[SevenNet-l3i5 (machine-learned potential)] rhombohedral AgHTa2O6 in R3: wavenumber of the lowest-lying optical phonon at the Brillouin zone centre (negative if imaginary) = -1399 1/cm
[PBE+D3(BJ)] tetragonal NaBiS2 (sodium bismuth sulfide) in I41/amd: formation energy from the elements = -0.87 eV atom⁻¹
[optB88-vdW] NiAl2 in P-3m1, -0.8% uniaxial strain along [0001]: density of states within about 0.2 eV of the Fermi energy = 0.407 states/eV per atom
[r²SCAN] tetragonal CdFe4P4S in I4/mmm (remark: doubtful: it includes the strain energy of another functional's geometry): formation energy from the elements = 0.26 eV atom⁻¹